Simulation summary

We ran r²SCAN on gallium replacing antimony (GaSb) in geversite (platinum diantimonide) (sublattice concentration 1/32) and found that its unit-cell edge length a is 6.495 Å, its average of the 4 shortest interatomic distances from the doping site is 2.673 Å and its ΔV_atom/V_atom is -0.435 %.

We ran PBE+D3(BJ) on antimony replacing bismuth (SbBi) (site 2 of 3) in nevskite (bismuth monoselenide) (x_Sb = 5.56%) and found that its unit-cell edge length a is 4.207 Å, its c lattice constant is 22.73 Å, its average of the 6 shortest interatomic distances from the doping site is 2.921 Å and its ΔV_atom/V_atom is -0.246 %.

When silver replacing lead (AgPb) in B1 lead selenide (x_Ag = 12.5%) is calculated with PBE, the unit-cell edge length a is 6.131 Å, the average of the 6 shortest interatomic distances from the doping site is 2.984 Å and the ΔV_atom/V_atom is -4.163 %.

When lithium replacing platinum (LiPt) in MgPtO2 in R-3m, no. 166 (sublattice concentration 1/7) is calculated with PBE, the unit-cell edge length a is 3.045 Å, the c lattice constant is 18.04 Å, the average of the 2 shortest interatomic distances from the doping site is 1.819 Å and the ΔV_atom/V_atom is 3.335 %.